Computed values

Q: What does r2SCAN+rVV10 give for Sc(SO4)Cl in P4/nmm?
A: The ρ is 2.77 g/cm^3 and the energy of cohesion is 5.18 eV atom⁻¹.

Q: What does r²SCAN give for the Fe-Co compound Fe4Co3 in R-3m?
A: The ρ is 8.30 g/cm^3, the energy relative to the most stable decomposition products is 26 meV atom⁻¹, the energy of cohesion is 4.87 eV atom⁻¹ and the DOS at EF is 0.40 per eV per atom.

Task: estimate the r2SCAN+rVV10 result for Nb2OTe2 in I4/mmm.
Answer: ρ 6.47 g/cm^3, energy of cohesion 5.43 eV atom⁻¹ and DOS at EF 0.476 per eV per atom

Q: What does r²SCAN give for tantalum nickel beryllium silicide (Ta3Ni4Be3Si2) in C2/m?
A: The ρ is 10.18 g/cm^3, the energy relative to the most stable decomposition products is 144 meV atom⁻¹, the energy of cohesion is 5.70 eV atom⁻¹ and the DOS at EF is 0.61 per eV per atom.